Calculated properties

Q: What does r2SCAN molecular dynamics give for the recoil ejection of Mg from the surface of initially bare MgO(100), then modified (O replaced by 2 F: 11.4 per nm²) (kick along the outward normal to the Mg atom, which has 5 Mg-F bonds to the surface and lies 0.45 Å below the highest atom, 1.41 nm² cell at 0 K, one trajectory after a recoil of 15.9 eV)?
A: The outward z-displacement of Mg at time 44.31 fs is 3.56 Å, the outward z-displacement of Mg at time 53.59 fs is 4.01 Å, the outward z-displacement of Mg at time 66.15 fs is 4.54 Å, the outward z-displacement of Mg at time 80.01 fs is 5.06 Å and the outward z-displacement of Mg at time 92.56 fs is 5.50 Å.